First-principles data

optB88-vdW//rev-vdW-DF2 predicts that the surface reaction CCCHCHO(ads) + O(ads) → CCCHCO(ads) + OH(ads) on Ir(100) (remark: not checked against measurements) has a reaction energy with each species adsorbed separately of -0.26 eV.